DFT results

We ran DFT-PBEsol on the band of the antisymmetric deformation of CH3 bonded to Si (4 modes per cell) at the reacting site after the step O-H* + SiMe3(OMe) → O-SiMe2(OMe)* + CH4 on SiO2 (amorphous, surface OH: 4.1 nm⁻²) (1.5 nm² cell) (remark: not checked against measurements; one small patch, and a learned potential made the glass; the product may have lower forms) and found that its absolute IR intensity A per cell (E-field perpendicular to the surface) is 7.0 km/mol.